Within optB88-vdW, trigonal ordered Si$_{0.5}$Ge$_{0.5}$ [P3m1, trigonal] is found to have a Voigt–Reuss–Hill shear modulus of 54.76 GPa, an E$_{Hill}$ of 130.7 GPa, a stiffness matrix element C11 of 150.9 GPa, a stiffness matrix element C12 of 38.11 GPa and a stiffness matrix element C13 of 23.57 GPa.

Within MACE-MPA-0 (machine-learned potential), rhombohedral TaNb$_3$CO$_3$ [R3m, rhombohedral] is found to have a Voigt–Reuss–Hill shear modulus of 74.05 GPa, an E$_{Hill}$ of 203.2 GPa, a stiffness matrix element C11 of 417.0 GPa, a stiffness matrix element C12 of 222.2 GPa, a stiffness matrix element C13 of 187.2 GPa and a stiffness matrix element C33 of 367.6 GPa.